{"compound": "silicon (Si)", "system": "H_i–Ag_Si, charge -1, spin 1/2, about Cs symmetry, nucleus: Si with 4 Si at 2.36 to 2.37 Å, 2.36 Å from the atom with the most spin, mean of 2 alike", "method": "HSE", "remark": "not fully relaxed", "net spin within the atom's Voronoi cell [electrons]": 0.041, "s-orbital spin population in the atom's PAW sphere [electrons]": 0.002, "p-projected spin magnetization within the atom's PAW sphere [electrons]": 0.009, "Nd↑ − Nd↓ in the atom's PAW sphere [electrons]": 0.004}
{"compound": "cubic molybdenum (Mo)", "space_group": "No. 229", "system": "W solute–vacancy exchange jump into a neighboring Mo site, 2.73 Å jump with fractional vector 0.5, 0.5, 0.5", "method": "r2SCAN + a wind-force scattering model", "remark": "this method missed its lab check; the scattering model may not suit this case; its sign is often wrong in transition metals", "K (= Z*w·ρ, j ∥ jump direction, negative along the electron flow) [μΩ·cm]": 81}
{"compound": "a-In–Ga–Zn–O with cation ratio In:Ga:Zn = 2:2:1", "system": "O atom (bonded to 1 In and 2 Ga; 3.66 Å from the defect) at interstitial H (charge -1; as a hydroxyl; nearest metals Ga at 2.4 Å, Zn at 2.4 Å, Ga at 2.6 Å, In at 2.8 Å and Zn at 2.9 Å)", "method": "r²SCAN", "remark": "such values missed their lab check; a learned potential made the glass; it may ionize in a larger cell; metals trap two of the electrons, and in HSE06 such forms are almost never as stable as charge +1", "NQCC C_Q for ¹⁷O [MHz]": 4.29, "electric field gradient asymmetry parameter": 0.83}
{"compound": "a-In–Ga–Zn–O with cation ratio In:Ga:Zn = 1:3:2", "system": "O atom (bonded to 2 Ga and 1 Zn; 2.94 Å from the defect) at an O vacancy holding one H (charge -1; as H on metal; the missing O was bonded to 2 Ga and 1 Zn; nearest metals Zn at 1.2 Å, Ga at 1.8 Å, Ga at 2.2 Å, Zn at 3.1 Å and Zn at 3.6 Å)", "method": "r²SCAN", "remark": "such values missed their lab check; a learned potential made the glass; metals trap two of the electrons, and in HSE06 such forms are almost never as stable as charge +1; includes a lasting rearrangement of the glass", "NQCC C_Q for ¹⁷O [MHz]": 4.33, "electric field gradient asymmetry parameter": 0.86}